DFT results

Ni6Hg2Cd2Zn3Al2 in Cmmm, no. 65; DFT-r2SCAN; theoretical density 9.40 g/cm3; atomization energy per atom 3.11 eV atom⁻¹; electronic density of states at the Fermi level N(E_F) 0.387 per eV per atom